Simulation summary

Q: What does transition-state theory with Eckart tunneling on ωB97M-V//ωB97X-D3(BJ) give for the gas-phase reaction WO₂ClI + HI → WO₂I₂ + HCl (remark: this method missed its lab check on rates)?
A: The log10 per-collision reaction probability (HPL, 100 °C) is -13.9, the log10 per-collision reaction probability (HPL, 200 °C) is -11.9, the log10 per-collision reaction probability (HPL, 300 °C) is -10.6 and the log10 per-collision reaction probability (HPL, 400 °C) is -9.6.

Task: estimate the transition-state theory with Eckart tunneling on ωB97M-V//ωB97X-D3(BJ) result for the gas-phase reaction ZrF₃I + HI → ZrF₂I₂ + HF (remark: this method missed its lab check on rates).
Answer: log10 per-collision reaction probability (HPL, 100 °C) -9.2, log10 per-collision reaction probability (HPL, 200 °C) -8.1, log10 per-collision reaction probability (HPL, 300 °C) -7.3 and log10 per-collision reaction probability (HPL, 400 °C) -6.8

Task: estimate the transition-state theory with Eckart tunneling on ωB97M-V//ωB97X-D3(BJ) result for the gas-phase protolysis WO(CH3O)F3 + CH3OH → WO(CH3O)2F2 + HF (remark: this method missed its lab check on rates; overstated, as the saddle lies below the reactants).
Answer: log10 per-collision reaction probability (HPL, 100 °C) -4.9, log10 per-collision reaction probability (HPL, 200 °C) -5.1, log10 per-collision reaction probability (HPL, 300 °C) -5.2 and log10 per-collision reaction probability (HPL, 400 °C) -5.3

Q: What does transition-state theory with Eckart tunneling on ωB97M-V//ωB97X-D3(BJ) give for the gas-phase ligand exchange Rh(MeCp)(chd) + Al(CH3)3 → Rh(CH3)(chd) + Al(MeCp)(CH3)2 (chd: 1,3-cyclohexadiene) (remark: not checked against measurements; in ωB97M-V at 300 °C it's limited by the products' separation, so only an upper bound)?
A: The log10 per-collision reaction probability (HPL, 100 °C) is -24.8, the log10 per-collision reaction probability (HPL, 200 °C) is -19.3, the log10 per-collision reaction probability (HPL, 300 °C) is -15.7 and the log10 per-collision reaction probability (HPL, 400 °C) is -13.2.

Task: estimate the transition-state theory with Eckart tunneling on ωB97M-V//ωB97X-D3(BJ) result for the gas-phase protolysis Pt(CH3)2CpF + HF → Pt(CH3)CpF2 + CH4 (remark: this method missed its lab check on rates; part of the path wasn't followed, so the barrier may be higher).
Answer: log10 per-collision reaction probability (HPL, 100 °C) -25.4, log10 per-collision reaction probability (HPL, 200 °C) -20.9, log10 per-collision reaction probability (HPL, 300 °C) -17.8 and log10 per-collision reaction probability (HPL, 400 °C) -15.7

Q: What does transition-state theory with Eckart tunneling on ωB97M-V//ωB97X-D3(BJ) give for the gas-phase protolysis Rh(MeCp)(chd) + HCOOH → Rh(HCOO)(chd) + MeCpH (MeCpH: 1-methylcyclopentadiene, chd: 1,3-cyclohexadiene) (remark: this method missed its lab check on rates)?
A: The log10 per-collision reaction probability (HPL, 100 °C) is -21.1, the log10 per-collision reaction probability (HPL, 200 °C) is -18.0, the log10 per-collision reaction probability (HPL, 300 °C) is -15.9 and the log10 per-collision reaction probability (HPL, 400 °C) is -14.3.

Task: estimate the transition-state theory with Eckart tunneling on ωB97M-V//ωB97X-D3(BJ) result for the gas-phase protolysis Pt(CH3)2(NH2)Cp + NH3 → Pt(CH3)(NH2)2Cp + CH4 (remark: this method missed its lab check on rates).
Answer: log10 per-collision reaction probability (HPL, 100 °C) -28.8, log10 per-collision reaction probability (HPL, 200 °C) -23.9, log10 per-collision reaction probability (HPL, 300 °C) -20.6 and log10 per-collision reaction probability (HPL, 400 °C) -18.2

Task: estimate the transition-state theory with Eckart tunneling on ωB97M-V//ωB97X-D3(BJ) result for the gas-phase reaction SiH₂I₂ + PH₃ → PH₂SiH₂I + HI (remark: this method missed its lab check on rates).
Answer: log10 per-collision reaction probability (HPL, 100 °C) -20.4, log10 per-collision reaction probability (HPL, 200 °C) -17.0, log10 per-collision reaction probability (HPL, 300 °C) -14.7 and log10 per-collision reaction probability (HPL, 400 °C) -13.0

Q: What does transition-state theory with Eckart tunneling on ωB97M-V//ωB97X-D3(BJ) give for the gas-phase protolysis VCl4 + CH3CH(CH3)OH → V(CH3CH(CH3)O)Cl3 + HCl (remark: this method missed its lab check on rates)?
A: The log10 per-collision reaction probability (HPL, 100 °C) is -6.5, the log10 per-collision reaction probability (HPL, 200 °C) is -6.3, the log10 per-collision reaction probability (HPL, 300 °C) is -6.2 and the log10 per-collision reaction probability (HPL, 400 °C) is -6.0.

Task: estimate the transition-state theory with Eckart tunneling on ωB97M-V//ωB97X-D3(BJ) result for the gas-phase reaction Al(C₂H₅)₂(NH₂) + NH₃ → Al(C₂H₅)(NH₂)₂ + C₂H₆ (remark: this method missed its lab check on rates).
Answer: log10 per-collision reaction probability (HPL, 100 °C) -8.3, log10 per-collision reaction probability (HPL, 200 °C) -7.4, log10 per-collision reaction probability (HPL, 300 °C) -6.8 and log10 per-collision reaction probability (HPL, 400 °C) -6.3

Q: What does transition-state theory with Eckart tunneling on ωB97M-V//ωB97X-D3(BJ) give for the ligand redistribution TaH₂(CH₃)Cl₂(g) + SiH₄(g) → TaH₃Cl₂(g) + SiH₃CH₃(g) (remark: not checked against measurements)?
A: The log10 per-collision reaction probability (HPL, 100 °C) is -17.0, the log10 per-collision reaction probability (HPL, 200 °C) is -14.4, the log10 per-collision reaction probability (HPL, 300 °C) is -12.7 and the log10 per-collision reaction probability (HPL, 400 °C) is -11.5.